Simulation summary

diamond cubic silicon (space group Fd-3m), monovacancy (V_Si), most stable geometry for each charge state by HSE06 => relaxation volume (charge +2, Fermi level at the valence band top) -3.4 Å³, relaxation volume (charge +2, Fermi level at the conduction band bottom) -9.1 Å³, slope of the formation energy with tensile biaxial strain in the (001) plane (charge +2, Fermi level at the valence band top) 26 meV/%, slope of the formation energy with tensile strain under uniaxial stress along [110] (charge +2, Fermi level at the valence band top) 12 meV/%